First-principles data

When a Ga dangling bond (backed by three N) with added O near the interface of Al2O3 on Al0.25Ga0.75N(0001) (0.8 Å into the Al0.25Ga0.75N from interface 1, the Ga face, (0001), of Al0.25Ga0.75N against Al2O3) is calculated with HSE06 (remark: one site in one model; the passivant also bonds to other atoms; this method missed its lab check), the isotropic O-17 hyperfine coupling of the atom with the most spin (charge state 0) is -59.4 MHz.
We ran HSE06 on Al on Zr's site near the interface of amorphous ZrO2 on amorphous Al2O3 (0.7 Å into the amorphous ZrO2 from interface 1, at a site bonded to 7 O) (remark: one site in one model; this method missed its lab check) and found that its isotropic O-17 hyperfine coupling of the atom with the most spin (charge state 0) is -40.2 MHz.
When an O vacancy with Mg in place of Hf beside it near the interface of monoclinic HfO2(001) on amorphous SiO2 (0.2 Å inside the m-HfO2 layer, measured from interface 1) is calculated with HSE06 (remark: one site in one model; this method missed its lab check), the isotropic O-17 hyperfine coupling of the atom with the most spin (charge state +1) is -38.7 MHz.
When a complex of an O vacancy and 2 substitutional La (replacing 2 neighboring Hf) close to the amorphous HfO2/amorphous InGaZnO4 interface (a-HfO2 side of interface 1, d = 5.7 Å) is calculated with HSE06 (remark: one site in one model; this method missed its lab check), the isotropic O-17 hyperfine coupling of the atom with the most spin (charge state +1) is -44.8 MHz.
When an O dangling bond (backed by one Si) with added F near the interface of SiO2 on the polar faces of 4H-SiC (a-SiO2, 3.3 Å from interface 1 with the Si-terminated (0001) face of 4H-SiC) is calculated with HSE06 (remark: one site in one model; the passivant doesn't stay bonded at the defect; the defect moves or rebonds away from this site; its depth differs with its charge; this method missed its lab check), the isotropic O-17 hyperfine coupling of the atom with the most spin (charge state 0) is -17.9 MHz.
We ran HSE06 on interstitial F near the interface of amorphous Al2O3 on amorphous InGaZn4O7 (0.1 Å into the amorphous Al2O3 from interface 1, bonded to 1 Al + 1 Zn at charge +1, bonded to 2 Al at charge -1) (remark: one site in one model; the defect moves or rebonds away from this site; this method missed its lab check) and found that its isotropic O-17 hyperfine coupling of the atom with the most spin (charge state 0) is -50.0 MHz.